Simulation summary

Task: estimate the r2SCAN+rVV10 result for Gd5Pb3 (P63/mcm).
Answer: ΔEf -0.71 eV/atom

Task: estimate the r²SCAN result for triclinic K3BiO4 (P-1).
Answer: ΔEf -1.43 eV/atom